Computed values

1. NbTiC in Imma, No. 74: r2SCAN formation enthalpy -0.6 eV/atom